Simulation summary

Calculations on a surface Ta atom (bonded to H and 5 N; 0.5 Å below the adsorbate-free surface's top heavy atom; one of 3 alike) beside reacted trisilylamine (split into SiH2 (on N and Ta), 3 × H (on Ta) and H4NSi2 (on N and Ta)) on clean cubic TaN(100) in a distorted geometry (θ = 0.65 nm⁻²) with r2SCAN on r2SCAN+rVV10 geometries (remark: the thin slab distorts; the surface is metastable, as it has a lower form; other products may be lower) yield a ground-state Bader charge of Ta of 1.88 e, a Bader charge on Ta in the core-hole state, including the charge of the hole of 1.34 e and a CLS_max − CLS_min for Ta 4f7/2 over like atoms (initial state) of 0.36 eV. With rev-vdW-DF2, we obtain for one Ta atom on free-standing monolayer 1H-TaS2 with one Ta vacancy (where the atom settles on the sheet) a Bader charge on the Ta atom of 1.77 e, a μ_Ta (Hirshfeld) of 0.00 μB, a total spin magnetic moment of 0 μB, a shortest tantalum–sulfur distance of 2.47 angstrom and a nearest-neighbor Ta-Ta distance of 3.34 angstrom. With DFT-r2SCAN, we obtain for Ta migration by the vacancy mechanism in NiAl (Pm-3m) (on Al's site, paired with a vacancy of Al) a Bader charge on Ta in the most stable configuration of 1.20 e, a magnetic moment of the tantalum atom in the minimum-energy configuration of 0.0 μB, a relaxation volume in the lowest-energy state of -0.1 Å³, a nearest tantalum-nickel separation in the lowest-energy state of 2.48 angstrom and a nearest tantalum-aluminum separation in the lowest-energy state of 2.91 angstrom. Calculations on a Zn–Ta defect pair (Zn_Sn–Ta_Sn) in rutile stannic oxide (P4₂/mnm) (charge -1, atom: Ta with 6 O at 1.88 to 2.10 Å, part of the defect) with DFT-r2SCAN yield a ground-state Bader charge of Ta of 2.95 e. With DFT-r2SCAN, we obtain for a Ta atom (bonded to 6 N at 2.13 to 2.37 Å; 4.3 Å into the electrode from the electrode's outer plane) in a stack of (001)-oriented monoclinic HfO₂ between (001)-oriented TaN electrodes (remark: one small model of the interface; the stack has a lower, rebuilt form) a ground-state Bader charge of Ta of 1.97 e. With DFT-r2SCAN, we obtain for Ta replacing Si in cobalt disilicide (Fm-3m) a Bader charge on Ta of 1.36 e, a μ(Ta) of 0.0 μB, a relaxation volume of 8.7 Å³, a closest Ta-Co contact of 2.36 angstrom and a closest Ta-Si contact of 2.71 angstrom. With r2SCAN+rVV10, we obtain for one tantalum atom on free-standing monolayer 1H-WS₂ with a vacancy of one tungsten and three of its sulfur neighbours (cut from the upper face) (adsorbed from below) a Bader charge on the Ta atom of 1.36 e, a μ_Ta (Hirshfeld) of 0.08 μB, a total spin magnetic moment of 1 μB, a shortest tantalum–sulfur distance of 2.37 angstrom and a shortest tantalum–tungsten distance of 3.01 angstrom. Calculations on a Ta atom (bonded to 1 O at 1.81 Å and 4 N at 2.10 to 2.25 Å; 0.5 Å outside the electrode's outer plane) in a stack of amorphous Al2O3 between TaN(001) electrodes with 4.8 more O per nm² with DFT-r2SCAN (remark: one small model of the interface; the stack has a lower, rebuilt form) yield a ground-state Bader charge of Ta of 2.49 e. With r2SCAN on r2SCAN+rVV10 geometries, we obtain for a Ta atom (in C8H24N4Ta; bonded to 4 N, and to O of the surface) of reacted Ta(NMe2)5 (split into C8H24N4Ta (on Al and O) and C2H6N (on Al)) on clean α-Al₂O₃(0001) (θ = 0.73 nm⁻²) (remark: other products may be lower; less sure, as electrons probably drifted into a level that the hole pulls down) a Bader charge on Ta in the core-hole state, including the charge of the hole of 2.25 e and an adsorbate's uptake of Bader electrons in response to core ionisation (overstates the charge transfer) of 0.26. With r2SCAN+rVV10, we obtain for single Ta atom on unsupported 1H-phase WSe₂ monolayer with one substitutional O at an upper-face Se site (in its adsorbed configuration, reached from the upper face) a Bader charge on the Ta atom of 1.28 e, a μ_Ta (Hirshfeld) of 1.11 μB, a total spin magnetic moment of 1 μB, a shortest tantalum–oxygen distance of 1.86 angstrom, a shortest tantalum–tungsten distance of 2.54 angstrom and a shortest tantalum–selenium distance of 2.56 angstrom. With r2SCAN+rVV10, we obtain for single Ta atom on suspended single-layer 1T-ZrS₂ with one V_S in the top face (in its adsorbed configuration, reached from the upper face) a Bader charge on the Ta atom of 0.53 e, a μ_Ta (Hirshfeld) of 0.58 μB, a total spin magnetic moment of 1 μB, a shortest tantalum–sulfur distance of 2.36 angstrom and a shortest tantalum–zirconium distance of 2.90 angstrom. Calculations on a surface Ta atom (bonded to H and 10 Ta, and to S of the adsorbate; 0.1 Å above the adsorbate-free surface's top heavy atom) beside reacted EtSH (split into C2H5S (on Ta) and H (on Ta)) on bare Ta(110) (coverage 0.81 per nm²) with r2SCAN on r2SCAN+rVV10 geometries (remark: other products may be lower) yield a ground-state Bader charge of Ta of 0.34 e and a Bader charge on Ta in the core-hole state, including the charge of the hole of -0.37 e.